Calculated properties

compound, space group, system, method, remark, result
Sr2Ir4AlGe3, "P-4m2, tetragonal", "neutral Ir vacancy (site 1 of 3), 30-atom cell", HSE03, -, DOS near E_F (about ±0.4 eV) 0.416 states/eV per atom
MgY4AuZn2, "R-3m, rhombohedral", "neutral Y antisite on the Mg site, 32-atom cell", DFT-r2SCAN, -, DOS near E_F (about ±0.4 eV) 0.752 states/eV per atom
Pd5BiSe2, -, "In incorporated on the Bi sublattice in a sheet, 1 in 4", r²SCAN+SOC, -, DOS near E_F (about ±0.4 eV) 0.551 states/eV per atom
Ti2Mo6CN3, "C2, monoclinic", "neutral Mo vacancy (next to 3 N), 36-atom cell", MS-PBEl, -, DOS near E_F (about ±0.4 eV) 0.500 states/eV per atom
Ti5InGa2, "I4/mcm, tetragonal", "neutral In vacancy, 32-atom cell", optPBE-vdW, -, DOS near E_F (about ±0.4 eV) 1.169 states/eV per atom
PdAgTl2Cl6, "Fm-3m, cubic", -, DFT-PBEsol, -, DOS near E_F (about ±0.4 eV) 0.234 states/eV per atom
Ba5SrZn6Ga2, "P1, triclinic", close pair, DFT-r2SCAN, -, DOS near E_F (about ±0.4 eV) 0.766 states/eV per atom; energy change ΔE on forming the pair from isolated defects -0.007 eV
Nb2W2S5Te3, "P3m1, trigonal", "Ta incorporated on the Nb sublattice (site 2 of 2), 1 in 6", r²SCAN+D3(BJ), -, DOS near E_F (about ±0.4 eV) 0.448 states/eV per atom
La3Pt2NiIn3, "P31m, trigonal", "neutral Ni self-interstitial, 27-atom cell", SOGGA, "doubtful: the average over energy may be far from the value at the Fermi level itself, and can even change the other way", DOS near E_F (about ±0.4 eV) 0.652 states/eV per atom
Ti6ZnBi, "Pm-3, cubic", -, r²SCAN+rVV10, -, DOS near E_F (about ±0.4 eV) 1.292 states/eV per atom
NiAu4Zn3, "P4/mmm, tetragonal", "neutral Au vacancy (next to 6 Au and 8 Zn), 32-atom cell", WC, -, DOS near E_F (about ±0.4 eV) 0.469 states/eV per atom
HfRh2Zn, Fm-3m, "neutral Rh-on-Hf antisite, 32-atom cell", DFT-r2SCAN, -, DOS near E_F (about ±0.4 eV) 0.345 states/eV per atom
CoAuIn3, "P3m1, trigonal", "neutral Co vacancy, 30-atom cell", DFT-PBEsol, "doubtful: the average over energy may be far from the value at the Fermi level itself, and can even change the other way", DOS near E_F (about ±0.4 eV) 0.401 states/eV per atom
HfWN, "P3m1, trigonal", "neutral Hf vacancy, 27-atom cell", DFT-r2SCAN, -, DOS near E_F (about ±0.4 eV) 0.402 states/eV per atom
In3GaN2As2, "Amm2, orthorhombic", "neutral As vacancy, 32-atom cell", r²SCAN+SOC, -, DOS near E_F (about ±0.4 eV) 0.185 states/eV per atom
Ni4Ga3Ge, "R3, rhombohedral", "neutral Ge antisite on the Ni site (next to 6 Ga, 1 Ge and 6 Ni), 32-atom cell", DFT-r2SCAN, -, DOS near E_F (about ±0.4 eV) 0.328 states/eV per atom